Simulation summary

formula  system  functional  remark  total energy relative to the wurtzite structure [meV per formula unit]
B3-type Al0.67Sc0.33N with cation-site occupancies of 4.17% Mg and 4.17% Si  fully relaxed Al28Sc16Si2Mg2N48 supercell, one special quasi-random structure  HSE06 on r2SCAN+rVV10 geometries  not checked against measurements  99.7
layered hexagonal AlN co-doped with 12.5 cat% Li and 12.5 cat% Ta, held flat  fully relaxed Al36Li6Ta6N48 supercell, one special quasi-random structure  PBEsol  not checked against measurements  18.4
rock salt Al0.75Sc0.25N with Mg on 8.33% of the cation sites and Hf on 8.33% of the cation sites  stress-free, one quasi-random Al28Sc12Hf4Mg4N48 cell  PBEsol  the same calculation in r2SCAN+rVV10 missed its lab check  -17.2
rock salt GaN with Be on 4.17% of the cation sites and Sn on 4.17% of the cation sites  stress-free, one quasi-random Ga44Be2Sn2N48 cell  r2SCAN+rVV10  this method missed its lab check  857.3
rs-AlN doped with 2.08 cation% Si and 2.08 anion% C  fully relaxed Al47SiCN47 supercell, one special quasi-random structure  r²SCAN  the same calculation in r2SCAN+rVV10 missed its lab check  369.6
hexagonal Al0.75Sc0.25N (layered, basal planes fixed flat) with site occupancies of 8.33% Si (cation) and 8.33% C (anion)  fully relaxed Al32Sc12Si4C4N44 supercell, one special quasi-random structure  HSE06 on r2SCAN+rVV10 geometries  not checked against measurements  166.2
rock salt AlN with Sr on 12.5% of the cation sites and Ti on 12.5% of the cation sites  stress-free, one quasi-random Al36Sr6Ti6N48 cell  r2SCAN+rVV10  this method missed its lab check  357.7
layered hexagonal (held flat) Al0.75Sc0.25N with C on 4.17% of the anion sites and O on 4.17% of the anion sites  fully relaxed Al36Sc12C2N44O2 supercell, one special quasi-random structure  LDA  not checked against measurements  71.4
B1-phase AlN with Zn occupying 8.33% and Ge occupying 8.33% of cation sites  fully relaxed Al40Zn4Ge4N48 supercell, one special quasi-random structure  r²SCAN  the same calculation in r2SCAN+rVV10 missed its lab check  438.9
B3-type GaN with cation-site occupancies of 25% Sr and 25% Ti  fully relaxed Ga24Sr12Ti12N48 supercell, one special quasi-random structure  HSE06 on r2SCAN+rVV10 geometries  not checked against measurements  136.3
layered hexagonal AlN co-doped with 4.17 cat% In and 4.17 cat% Y, held flat  fully relaxed Al44In2Y2N48 supercell, one special quasi-random structure  r2SCAN+rVV10  not checked against measurements  239.1
layered hexagonal AlN co-doped with 25 cat% Mg and 25 cat% Sn, held flat  fully relaxed Al24Mg12Sn12N48 supercell, one special quasi-random structure  HSE06 on r2SCAN+rVV10 geometries  not checked against measurements  208.4